Computed values

- amorphous SiO$_{2}$ with 4.1 OH/nm², Mo(CO)6 adsorbed on a full inhibitor layer of trimethoxy(phenyl)silane (bound by SiPh(OMe)3 + H* → SiC8H11O2* + CH4O; 2.1 per nm²), 1.45 nm² periodic slab model: transition-state theory on ωB97M-V//r2SCAN+rVV10 (remark: not checked against measurements; one patch of a glass that a learned potential made; the slab has a lower form; with estimated vibrations) Arrhenius desorption activation energy of the intact molecule at 250 °C 0.54 eV, log10(k$_{des}$/s⁻¹) for molecular desorption at 150 °C 9.9, log10(k$_{des}$/s⁻¹) for molecular desorption at 250 °C 11.2, log10(k$_{des}$/s⁻¹) for molecular desorption at 350 °C 12.0